Simulation summary

GeBiSbS₄ [R3m] / LDA / elastic modulus C33 61.45 GPa / elastic modulus C44 41.28 GPa
cesium hexafluorobromate(V) [R3̄], ε_[0001] = -1.5%, uniaxial / GGA-PBEsol / strain energy E_s 0.407 meV/atom / uniaxial stress (+ tensile, − compressive) -0.438 GPa